DFT results

orthorhombic InGa2As3(100) slab [No. 44], 6.1 Å thick by PBE+D3(BJ) -> IP 4.90 eV
monoclinic Sb4SeTe5 [No. 12], two-dimensional crystal, 2-layer-thick film by rev-vdW-DF2 -> calculated lowest direct bandgap 0.386 eV
orthorhombic CsO3Cl(100) slab [No. 31], 9.8 Å thick by HSE06@PBE -> IP 7.34 eV
trigonal HgSiN2(11-20) slab [No. 156], 4.7 Å thick by PBE (remark: doubtful: the cells may differ in a second way, such as a distortion that only some of them made, so their differences needn't come from the stated change) -> IP 5.88 eV